{"formula": "Y2Ni3Cu intermetallic", "sg": "P63/mmc, hexagonal", "xc": "PET-OMat-S (machine-learned potential)", "elastic constant C44 [GPa]": 31.83, "Poisson's ratio (Hill average)": 0.331, "longitudinal speed of sound in a polycrystal [km/s]": 4.728, "transverse speed of sound in a polycrystal [km/s]": 2.377, "elastic Debye temperature [K]": 316.8}
{"formula": "CaPS3", "sg": "R-3", "xc": "PET-MAD-S 1.6+D3(BJ) (machine-learned potential)", "elastic constant C44 [GPa]": 8.17, "Poisson's ratio (Hill average)": 0.258}
{"formula": "tetragonal cesium strontium chloride", "xc": "PET-OMat-S+D3(BJ) (machine-learned potential)", "elastic constant C44 [GPa]": 7.03, "Poisson's ratio (Hill average)": 0.310, "longitudinal speed of sound in a polycrystal [km/s]": 3.323, "transverse speed of sound in a polycrystal [km/s]": 1.744, "elastic Debye temperature [K]": 177.2}
{"formula": "Ni6AuAg3Sn2 intermetallic", "sg": "P3m1, trigonal", "xc": "PET-OMat-S (machine-learned potential)", "elastic constant C44 [GPa]": 30.45, "highest zone-centre vibration of the computed cell [cm⁻¹]": 283.1, "Poisson's ratio (Hill average)": 0.353, "longitudinal speed of sound in a polycrystal [km/s]": 4.188, "transverse speed of sound in a polycrystal [km/s]": 1.995, "elastic Debye temperature [K]": 263.8}
{"formula": "Ba2Pt6GeAs", "sg": "R-3m, rhombohedral", "xc": "PET-MAD-S 1.6 (machine-learned potential)", "elastic constant C44 [GPa]": 22.48, "Poisson's ratio (Hill average)": 0.370, "longitudinal speed of sound in a polycrystal [km/s]": 3.679, "transverse speed of sound in a polycrystal [km/s]": 1.669, "elastic Debye temperature [K]": 200.8}
{"formula": "Hf3Pb intermetallic", "sg": "P63/mmc, hexagonal", "xc": "SevenNet-0 (machine-learned potential)", "remark": "doubtful: the cell is unstable against strain in DFT", "elastic constant C44 [GPa]": 10.89, "Poisson's ratio (Hill average)": 0.423, "longitudinal speed of sound in a polycrystal [km/s]": 3.078, "transverse speed of sound in a polycrystal [km/s]": 1.127, "elastic Debye temperature [K]": 134.9}
{"formula": "Fe2Rh3Cu intermetallic", "sg": "P-3m1, trigonal", "xc": "MACE-MPA-0 (machine-learned potential)", "elastic constant C44 [GPa]": 54.64, "Poisson's ratio (Hill average)": 0.352, "longitudinal speed of sound in a polycrystal [km/s]": 5.274, "transverse speed of sound in a polycrystal [km/s]": 2.519, "elastic Debye temperature [K]": 354.4}
{"formula": "zirconium hafnium selenide (ZrHf2Se6)", "sg": "P-31m, trigonal", "xc": "rev-vdW-DF2", "elastic constant C44 [GPa]": 12.60, "Poisson's ratio (Hill average)": 0.210}